First-principles data

Ga at an W site in a-Ta40W35Si25, mean over sites
functional: RPBE on r2SCAN geometries
remark: not checked against measurements; a learned potential made the glass; only 2 sites gave a value
substitution energy relative to bulk Ga and bulk W: 0.17 eV

monoclinic HfO2 in P21/c, N on O's site next to N on O's site, on the O site with 3 Hf neighbours at a mean 2.08 Å and the O site with 3 Hf neighbours at a mean 2.08 Å, net spin 1 μB at charge +3 and 2 μB at charge +2, in a metastable form at charge +2
functional: HSE06
remark: it has rearranged away from the named sites; such values missed their lab check
full width at half maximum of the emission band at 0 K for electron capture at charge +3: 0.54 eV

InP in F-43m, B on In's site at the coherent twin boundary on (111), a rotation twin, charge 0
functional: r2SCAN (VASP)
remark: a relaxation didn't converge
ΔV_rel at a site remote from the fault plane: -38.8 Å3

3C-SiC (F-43m) with Ti on 6.25% of the Si sites (3.0×10²¹ cm⁻³), periodic array of neutral dopants, at the undoped r2SCAN lattice, no spin-orbit coupling
functional: r2SCAN
remark: not checked against measurements
change in VBM energy due to doping, with the host atom cores as reference: -0.209 eV
Bloch spectral weight of the VB edge: 92 %
fraction of the valence band edge state on titanium: 4.7 %
host-core-aligned shift of the conduction band minimum (CBM) with doping: 0.025 eV
Bloch spectral weight of the CB edge: 84 %
Ti contribution to the conduction band minimum: 11 %

β-Si3N4(0001) functionalized with 6.0 NH2 and 6.0 NH per square nanometer, reaction N-H* + Sn(iPr)(NMe2)3 → N-Sn(iPr)(NMe2)2* + HNMe2 (first ligand exchange), 1.50 nm² cell
functional: HSE06-D3(BJ)//r2SCAN+rVV10
remark: r2SCAN+rVV10 missed its lab check on barriers
intrinsic activation energy (adsorbed state to transition state): 1.12 eV
E(TS) − E(separated reactants): 0.16 eV
ΔE‡_rev (adsorbed products → TS): 0.33 eV

the reaction AlH(CH3)2* → Al(CH3)2* + H* on Al-terminated Al3Ta(110) precovered with 8.6 CH3 per nm², 1.4 nm² cell
functional: rev-vdW-DF2
remark: this method missed its lab check on clean surfaces' barriers; the layer has a lower arrangement that the search missed; the layer rearranges into a higher form than its reference, and a lower one may exist
Ea,app (from the gas-phase reactant): 0.94 eV

gas-phase dissociation NbCl5(NCMe)⁺ → NbCl5⁺ + MeCN, NCMe: acetonitrile
functional: ωB97M-V//ωB97X-D3(BJ)
remark: not checked against measurements
dissociation energy D_0: 1.62 eV

P-4m2 phase of Si3Ge with gallium substituted for 0.694% of its silicon atoms (2.5×10²⁰ dopants per cm³), ordered alloy, periodic array of neutral dopants, site beside 2 Si and 2 Ge, at the undoped r2SCAN lattice, a competing form, moved to the site beside 4 Si, site symmetry -42m
functional: r2SCAN
remark: not checked against measurements
ΔE relative to the preferred form with site symmetry mm2: 0.12 eV
avg. NN bond length at the Ga atom: 2.383 Å
displacement Δr of Ga relative to the host lattice site: 0.00 Å

diffusion of the pair of substitutional Al and a vacancy on Ta sites along the (10-11) twin boundary in WC-type TaN
functional: r2SCAN
remark: not checked against measurements
[1-210] migration barrier: 2.74 eV
[10-1-2] migration barrier: 3.84 eV

4H-SiC(000-1), with one H on each top C atom, after adsorbing 6.1 H per nm², reaction 1/2 H2(g) → H(surface), 0.98 nm² cell
functional: (RPA+rSE)@PBEsol//r2SCAN+rVV10
remark: r2SCAN+rVV10 missed its lab check on metals; a rebuilt layer, which a real surface needn't reach; on the hexagonally stacked one of this polytype's two terraces
integral reaction energy at this coverage, averaged from zero coverage: 0.10 eV

2H-MoS2 in P63/mmc, F on S's site next to Re on Mo's site, 2H polytype, at the measured lattice, charge 0, atom: F with 2 Mo at 2.14 Å, part of the defect
functional: r2SCAN ΔSCF
remark: such values missed their lab check, which had only other elements
F 1s BE shift referenced to the fluorine-on-sulfur defect with charge -1: 0.58 eV
initial-state term of ΔEB(F 1s) (reference: F on the S site, defect charge -1): 0.46 eV
final-state relaxation contribution to the F 1s BE shift (reference: F on the S sublattice at charge -1): 0.12 eV

cubic molybdenum (Mo) in Im-3m, W_Mo-C_i pair, 108-site supercell, 4.84 Å apart, sharing 1 host neighbour, C beside 6 Mo
functional: RPBE on rescaled r2SCAN geometries
remark: not checked against measurements
Eb (positive if bound): 0.013 eV

ZrO2:(Mg,Mo) in the polar Pca2₁ phase, on 3.12% and 3.12% of cation sites respectively, stress-free, one quasi-random Zr30MgMoO64 cell, uniform polarization reversal with the polar and spacer layers swapping roles
functional: r2SCAN+rVV10
anion switching displacement relative to the cations (mean): 0.558 Å
path-averaged Z* per anion: -1.98 e

theta-alumina, (Mg_Al–F_O) defect complex, charge +1, spin 1/2, on the O site with 3 Al at a mean 1.83 Å and the Al site with 6 O at a mean 1.93 Å, about C1 symmetry, nucleus: Al with 4 O at 1.73 to 1.83 Å, 1.83 Å from the atom with the most spin
functional: DD-PBE0 on HSE06 geometries
remark: HSE06, which gave the structure, may spread the hole too far; the isotropic part lacks core polarization
a_iso(²⁷Al): -23.0 MHz
b(²⁷Al) = (A∥ − A_iso)/2: 1.42 MHz

amorphous InGaZnO4 generated with a cooling rate of 3 K/ps, O atom (bonded to 4 In; 3.69 Å from the defect) at an O vacancy (charge +2; the missing O was bonded to 2 In and 1 Ga; nearest metals In at 2.0 Å, Ga at 2.1 Å, Ga at 2.5 Å, In at 2.7 Å and Ga at 3.3 Å)
functional: HSE06 on r2SCAN geometries
remark: such values missed their lab check; a learned potential made the glass
nuclear quadrupole coupling constant C_Q of ¹⁷O: -1.36 MHz

cubic rhodium (Rh) in Fm-3m, unsupported 1.21-nm-thick nanosheet with (110) faces, made, 9 atomic layers, with 9.8 H atoms/nm² adsorbed in an ordered layer on the top face, 300 K, current along [001]
functional: r2SCAN
remark: not checked against measurements; magnetic here, unlike the bulk, perhaps spuriously; functionals differ widely on its moments
G_ball/W: 17.9 G₀/nm
ballistic conductance per unit cross-sectional area: 1.15 ×10¹⁵ S/m²
area-normalized ballistic conductance relative to bulk: 0.482
electrical conductivity normalized to the bulk value for the same constant relaxation time: 0.246
ratio of majority-spin to total ballistic conductance: 52 %
ballistic conductance relative to the clean film along the same crystal direction: 0.788

one Cl atom on free-standing monolayer H-phase WSe2 with the closest cross-face pair of Se vacancies, where it lands
functional: HSE06-D3(BJ) on r2SCAN+rVV10 geometries
net spin magnetic moment μs: 1 μ_B
computed Γ–Γ electronic gap with 79 membrane atoms per supercell: 1.02 eV

diamond cubic Si in Fd-3m, Au on Si's site next to Ge on Si's site, charge +1, spin 1, about Cs symmetry, nucleus: Ge with 3 Si at 2.39 to 2.40 Å and 1 Au at 2.57 Å, part of the defect, 2.57 Å from the atom with the most spin
functional: HSE06
remark: the ground state is unsure
spin density integrated over the atom's Voronoi cell: 0.032 electrons
local s-channel spin population (PAW-sphere projection): -0.001 electrons
PAW-sphere p spin population of the atom: 0.009 electrons
d-projected spin magnetization within the atom's PAW sphere: 0.005 electrons

the reaction SiI3N(C(CH3)(NCH3))(CH3)* → SiI2N(C(CH3)(NCH3))(CH3)* + I* on Co/Si-terminated CoSi2(110)
functional: harmonic transition-state theory on RPBE//rev-vdW-DF2
remark: a lower, chelated state may have been missed; the saddle has no imaginary mode on a rigid slab; DFT didn't follow the whole path; the reactant is unbound in this method, so this means little
log10(k1/s⁻¹), forward step, T = 200 °C: 11.5
log10(k1/s⁻¹), forward step, T = 300 °C: 11.7
log10(k1/s⁻¹), forward step, T = 400 °C: 11.8

pristine Co(0001), O atom (in CH2O; bonded to C, and to 3 Co of the surface) of the adsorbed product of the step OMe* → H2C=O* + H* (earlier: OMe is adsorbed alone), coverage 1.19 per nm²
functional: r2SCAN+rVV10
remark: the product may have lower forms
r(O-C): 1.36 Å
shortest O–Co bond length to the surface: 1.99 Å
distance from O to the farthest surface Co atom bonded to it: 2.08 Å
height above the topmost non-hydrogen atom of the adsorbate-free surface: 1.5 Å

interstitial H in non-crystalline In-W oxide of metal ratio In:W = 5:1
functional: HSE06
remark: a learned potential made the glass; not checked against measurements; the RPA puts such levels lower in energy; single trapped electrons weren't searched, and may be lower in hybrids
transition energy E(+1/-1), standard deviation over sites: 0.18 eV
standard deviation over sites of the transition level ε(+1/-1), including any exothermic hop at each charge: 0.19 eV
standard deviation across defect sites of the +1/-1 thermodynamic transition level (non-hydride configurations excluded at charge -1): 0.19 eV

amorphous In-Ga-Zn oxide (In:Ga:Zn = 2:3:1), In atom (with a share of the trapped electrons; neighbours O at 2.14, 2.16, 2.17 and 2.28 Å; nearest metal In at 2.95 Å; 1.53 Å from the defect) at an O vacancy with one H 3.4 Å away (charge -1; as H on metal; the missing O was bonded to 2 In, 1 Ga and 1 Zn; the metals nearest to the vacant site are In at 1.5 Å, In at 1.8 Å, In at 2.6 Å, In at 2.8 Å and Ga at 3.4 Å)
functional: r2SCAN
remark: a learned potential made the glass; metals trap two of the electrons, and in HSE06 such forms are almost never as stable as charge +1
s-electron gain inside the atomic sphere vs. the same atom with no defect: 0.09

non-crystalline In-Ga oxide of metal composition In:Ga = 2:1, O atom (bonded to 3 In and 1 Ga; 3.35 Å from the defect) at an O vacancy (charge +2; the missing O was bonded to 4 In; nearest metals In at 2.1 Å, In at 2.2 Å, In at 2.4 Å, In at 2.7 Å and In at 3.2 Å)
functional: LAK on r2SCAN geometries
remark: such values missed their lab check; a learned potential made the glass
nuclear quadrupole coupling constant C_Q of ¹⁷O: 1.62 MHz

cubic tantalum carbide (TaC) in Fm-3m, Y impurity, rich limits set by the pure elements or spontaneous vacancies, ignoring other compounds
functional: optB86b-vdW on r2SCAN geometries
remark: the same calculation in r2SCAN missed its lab check
equilibrium Ea for Ta-vacancy-assisted diffusion from the ground-state site, Ta-rich: 8.57 eV
equilibrium activation energy for diffusion by the Ta vacancy mechanism, relative to its most stable site (C-rich limit): 7.98 eV

Si2Cl6* → SiCl2SiCl3* + Cl* step on Si-terminated TaSi2(10-12) at a CH3 precoverage of 6.5 nm⁻², 1.53 nm² cell
functional: rev-vdW-DF2
remark: the surface itself rearranges; the barrier may be too low, as DFT didn't follow the whole path
d(Si–Cl) at the transition state for the bond being cleaved: 2.46 Å
transition-state imaginary-mode wavenumber with immobile slab atoms, sign dropped: 78 cm⁻¹
Q_ads^TS (Bader, net): -0.63 e
zero-point energy correction to the forward activation energy: -0.05 eV

otherwise uncovered (110) surface of InAs, reaction AsH2C(CH3)3(g) + CH3* → AsHC(CH3)3* + CH4(g) (exchange with a surface group; the molecule's H atom bonds to the surface group's C atom, and the rest of the molecule stays on the surface) at a surface In atom, a neighbouring As bears H, 1.57 nm² cell
functional: transition-state theory on ωB97M-V//r2SCAN+rVV10
remark: not checked against measurements
log10 of the rate coefficient in s⁻¹ for crossing the barrier out of the adsorbed state at 400 °C: 2.7
log10 of the rate coefficient in s⁻¹ for crossing the barrier out of the adsorbed state at 550 °C: 4.5
log10 of the rate coefficient in s⁻¹ for crossing the barrier out of the adsorbed state at 700 °C: 5.7

ordered Hf0.5Zr0.5O2 in Pc, (Sc_Hf–F_O) defect complex, polar orthorhombic phase, Hf and Zr in alternate (001) planes, charge -1, spin 1/2, on the O site with 2 Hf and 1 Zr at a mean 2.11 Å, about C1 symmetry, nucleus: Zr with 7 O at 2.02 to 2.30 Å, 3.52 Å from the atom with the most spin
functional: HSE06
remark: not checked against measurements
⁹¹Zr quadrupole coupling constant CQ: 23.6 MHz
asymmetry of the EFG tensor: 0.60

diamond(100)-(2×1), with one H on each dimer atom, after adsorbing 2.0 O per nm², removal of one surface atom as CO(g), 1.01 nm² cell
functional: r2SCAN+rVV10
remark: not checked against measurements; a rebuilt layer, which a real surface needn't reach; an upper bound
ΔE_rem (minimum over sites found, any ligands supplied by the surface): 3.59 eV

GaN(0001)–Al2O3 interface structure, added F atom (bonded to 2 Ga at 1.94 to 2.04 Å with an angle of 123°; 1.8 Å into the GaN from the interface at the Ga face (0001) of GaN) at an N vacancy with added 2 F (charge +1; 1.1 Å into the GaN from the interface at the Ga face (0001) of GaN) in a stack
functional: HSE06 ΔSCF
remark: atoms' shifts narrowly missed their lab check; one small model of the interface; the glass has partly ordered; includes a wider rearrangement of the stack
F 1s line position on the binding-energy scale (GaN VBM at zero, calibrated to one measured line): 684.05 eV

cubic ordered Mg0.25Zn0.75Se in P-43m, Ca_Zn, an ordered alloy
functional: DD-RSH-CAM
remark: a charge may not be stable
charge-state transition level (0/2+) referenced to the VBM: 0.06 eV
charge-state transition level (0/2+) under the CBM: 3.31 eV

product complex (PC) for Ru(OH)2F3 + H2O → Ru(OH)3F2 + HF (protolysis, gas phase), doublet
functional: PW6B95-D3(BJ)//ωB97X-D3(BJ)
remark: not checked against measurements
enthalpy at 298 K with respect to the infinitely separated reactants: -73.2 kJ/mol

a free-standing (110) film of 6 cation layers cut from rutile (P42/mnm) TiO2, 2×1 cell, bare, doped with 2 N for O and 1 O vacancy per 38 Å² cell, dopants in the middle layers
functional: r2SCAN+rVV10
remark: not checked against measurements; the k-mesh can miss a band edge
E_vac − E_VBM at the surface with the higher E_vac: 7.65 eV
IP (surface with the lower vacuum level): 7.45 eV
electron affinity referenced to the higher of the slab's two vacuum levels: 5.50 eV
EEA on the low-vacuum-level side of the slab: 5.30 eV
computed energy band gap (counting any surface states): 2.15 eV